First-principles data

According to r²SCAN, NiCu3 (Pmmm) has a color coordinate L* of 84, an a* value of -1, a CIELAB yellow-blue coordinate b* of 4 and a colour coordinate C* (CIELAB) of 4.

At the r2SCAN+rVV10 level, triclinic C32H22F2N6NiS4 (P-1) shows a conduction-band density-of-states effective mass of 9.9 mₑ, an electron effective density of states (Nc) at room temperature of 7.8e+20 per cm³, an energy offset of the second conduction band from the first of 0.04 eV, a hole density-of-states effective mass of 16 mₑ, an effective DOS N_v (T = 300 K) of 1.6e+21 per cm³ and an energy spacing of the two uppermost valence bands of 0.15 eV.

According to r²SCAN, tetragonal LaScPd6 (P4/mmm) has a number of 5d electrons per lanthanum atom in filled states of 2.2, an occupied La 5d band center relative to the Fermi level of -2.92 eV, a number of 4f electrons per lanthanum atom in filled states of 0.3, an occupied La 4f band center relative to the Fermi level of -2.44 eV, a number of 3d electrons per scandium atom in filled states of 1.6 and an occupied Sc 3d band center relative to the Fermi level of -2.64 eV.

At the r2SCAN+rVV10 level, orthorhombic BaLaAuTeS2 (Cmcm) shows a barycentre of the filled part of the S 3p band referenced to the valence band edge E_v of -2.67 eV.